Computed values

[r²SCAN+rVV10] bare Si(001)-2×1 surface, reaction C2H4(g) → C2H4* (addition to dangling bonds; one C atom bonds to each site) at the two atoms of one dimer (bare Ge and bare Ge), surface supercell of 2.36 nm²: TS bond distance C-Ge, shorter of the two bonds formed in the reaction = 2.16 Å, TS bond distance C-Ge, longer of the two bonds formed in the reaction = 2.79 Å, lower bound on the imaginary vibrational wavenumber of the transition state = 151 cm^-1